Computed values

formula, symmetry, case, theory, result
InLu₂ (101̄0) surface, "P6₃/mmc, hexagonal", "top layer LuIn, then 2 Lu", r²SCAN, Δz of surface Lu (positive away from the slab center) 0.01 Å; Δz of surface In (positive away from the slab center) -0.08 Å
F₆PdZr (011̄2) surface, "R3̄, rhombohedral", "top layer F, then 2 F", r²SCAN, Δz of surface F (positive away from the slab center) -0.08 Å
C₇H₁₄AgF₃O₃S₄Si (001) surface, "P2₁, monoclinic", "top layer H, then a half-occupied layer of H, H, C and 2 H", r2SCAN+rVV10, Δz of surface H (positive away from the slab center) 0.01 Å
Mo₅Si₂Ti (110) surface, "P4̄m2, tetragonal", "top layer a half-occupied layer of Si, then 2 Mo", r²SCAN, Δz of surface Si (positive away from the slab center) -0.22 Å
Ni₃Pt (102) surface, "P4/mmm, tetragonal", "top layer Ni₃Pt, then Ni₃Pt", r²SCAN, Δz of surface Ni (positive away from the slab center) -0.07 Å; Δz of surface Pt (positive away from the slab center) 0.08 Å
Mn₃Si (010) surface, "Pmmn, orthorhombic", "top layer a half-occupied layer of Mn, then MnSi", r²SCAN, Δz of surface Mn (positive away from the slab center) 0.07 Å
WC-type SeZr (0001) surface, -, "top layer a half-occupied layer of Se, then Zr", r²SCAN, Δz of surface Se (positive away from the slab center) -0.06 Å
F₅GeSe₂ (010) surface, "C2/m, monoclinic", "top layer F5GeSe2, then F5GeSe2", r2SCAN+rVV10, Δz of surface Se (positive away from the slab center) -0.25 Å; Δz of surface Ge (positive away from the slab center) 0.13 Å